[DFT-HSE06] Sn5Ge10Si (P3m1), neutral Sn interstitial, 48-atom cell, from the pure elements (remark: doubtful: it includes the strain energy of another functional's geometry): formation energy = 2.5 eV
[PET-OMat-S (machine-learned potential)] In₆Al₂P₅As₃ (P1), neutral v_P defect (site 3 of 5), 32-atom simulation cell, with respect to the elemental phases: formation energy = 2.1 eV
[DFT-PBEsol] Au₃Cu₅Sn₈ (P3m1), neutral v_Cu defect (site 4 of 5), 48-atom simulation cell, with respect to the elemental phases: formation energy = 0.4 eV
[MACE-MPA-0 (machine-learned potential)] NbMo5Ir2 (P-4m2), neutral Mo vacancy (site 2 of 2), 32-atom cell, from the pure elements: formation energy = 1.7 eV
[SevenNet-l3i5 (machine-learned potential)] Sr₂Cu₃Al₆ (P31m), neutral Al_Cu defect, 33-atom simulation cell, with respect to the elemental phases: formation energy = 0.2 eV
[r2SCAN+SOC] TaPt₉Ga₂ (P4/mmm), neutral Nᵢ defect, 24-atom simulation cell, with respect to the elemental phases (remark: doubtful: it includes the strain energy of another functional's geometry): formation energy = 3.6 eV
[DFT-HSE06] PtPd₃Cu₃ (R3̄), neutral v_Pd defect, 28-atom simulation cell, with respect to the elemental phases (remark: doubtful: it includes the strain energy of another functional's geometry): formation energy = 1.3 eV
[DFT-HSE06] Hf₃Zr₂C₄N (R3̄m), neutral v_C defect (next to 6 Hf), 30-atom simulation cell, with respect to the elemental phases (remark: doubtful: it includes the strain energy of another functional's geometry): formation energy = 1.4 eV
[DFT-r2SCAN] TiNbCSn (P-6m2), neutral Sn vacancy (next to 6 Sn and 6 Ti), 32-atom cell, from the pure elements (remark: doubtful): formation energy = 1.7 eV
[DFT-r2SCAN] ZrZnInAl (Pmmm), neutral v_In defect, 32-atom simulation cell, with respect to the elemental phases: formation energy = 1.5 eV
[DFT (LDA)] Sb₂S₂Se (C2/m), neutral v_Se defect, 30-atom simulation cell, with respect to the elemental phases (remark: doubtful: it includes the strain energy of another functional's geometry): formation energy = 1.8 eV
[vdW-DF3-opt1] Ba₂Ca₄Bi₃F₂ (I4/mmm), neutral Hᵢ defect, 33-atom simulation cell, with respect to the elemental phases (remark: doubtful: it includes the strain energy of another functional's geometry): formation energy = -1.1 eV
[r2SCAN+D3(BJ)-ATM] V₇Zn (R3̄m), neutral Va_V defect (next to 13 V and 1 Zn), Zn-rich environment, 32 atoms per supercell: formation energy = 3.1 eV
[r2SCAN+SOC] CsTcCl₆ (R3̄m), neutral Tcᵢ defect, 32-atom simulation cell, with respect to the elemental phases: formation energy = 1.5 eV
[DFT-r2SCAN] Hf₇C₃ (R3̄m), neutral v_C defect (site 2 of 2), Hf-rich environment, 30 atoms per supercell: formation energy = 0.4 eV
[rVV10] PbCdSTe (Pmm2), neutral v_S defect (next to 2 Cd and 4 Pb), 32-atom simulation cell, with respect to the elemental phases: formation energy = 1.8 eV
[r2SCAN+D3(BJ)-ATM] Sc₅Ge₃ (Fmmm), neutral v_Sc defect (11-fold site), Ge-rich environment, 32 atoms per supercell: formation energy = 0.9 eV
[DFT-r2SCAN] LiBa4Ta3O12 (Im-3m), neutral O vacancy (6-fold site), 40-atom cell, from the pure elements: formation energy = 6.8 eV
[PET-OMAD-S (machine-learned potential)] Hf₄GeSi (I422), neutral Ge_Si defect, 24-atom simulation cell, with respect to the elemental phases: formation energy = 0.2 eV
[PET-OMat-S (machine-learned potential)] Mg₃Zn₈Sn (P3m1), neutral Mg_Zn defect (site 2 of 4), 36-atom simulation cell, with respect to the elemental phases: formation energy = 0.1 eV
[MACE-MPA-0 (machine-learned potential)] Sc₂Pt₃Al (R3̄m), neutral Oᵢ defect, 24-atom simulation cell, with respect to the elemental phases: formation energy = -3.0 eV
[DFT-r2SCAN] V₃Ag₂SbS₆ (P6̄2m), neutral Sb_Ag defect, 36-atom simulation cell, with respect to the elemental phases: formation energy = -0.3 eV
[r2SCAN+rVV10] MgZn₂O₃ (P3̄m1), neutral v_Mg defect, 48-atom simulation cell, with respect to the elemental phases: formation energy = 8.2 eV
[DFT-HSE06] Mg4La2PtAg (Amm2), neutral Ag vacancy, 32-atom cell, from the pure elements (remark: doubtful: it includes the strain energy of another functional's geometry): formation energy = 1.0 eV